{"compound": "monoclinic ZrO2", "system": "Va_O-Ga_Zr complex, charge 0, spin 1/2, on the O site with 3 Zr at a mean 2.09 Å, about C1 symmetry, nucleus: Zr with 7 O at 2.06 to 2.29 Å, 3.4 Å from the atom with the most spin", "method": "r2SCAN on HSE06 geometries", "remark": "hardly checked against measurements for such a metal; this charge is never the stable one; the orbital term is left out, and may be large; the isotropic part lacks core polarization; in a test radical the isotropic part was over 25% off the all-electron value", "axial ⁹¹Zr hyperfine coupling b (A∥ = a + 2b) [MHz]": 0.38}
{"compound": "a-InGaZnO4 cooled at a rate of 3 × 10¹² K/s", "system": "In atom (bonded to 5 O; to 6 O without the defect; 2.17 Å from the defect) at an O vacancy with one H 2.3 Å away (charge -1; as H on metal; the missing O was bonded to 2 In and 1 Ga; the metals nearest to the vacant site are Ga at 1.4 Å, In at 1.8 Å, In at 2.2 Å, Ga at 3.3 Å and Zn at 3.5 Å)", "method": "r²SCAN", "remark": "not checked against measurements; a learned potential made the glass; metals trap two of the electrons, and in HSE06 such forms are almost never as stable as charge +1; without the cell's charged background, about 0.2 eV higher per unit of positive charge; with the core hole its sign may differ", "initial-state In 1s binding-energy shift (relative to its element's mean in the defect-free film) [eV]": 0.34, "initial-state In 1s binding-energy shift (relative to the same atom without the defect) [eV]": 0.36}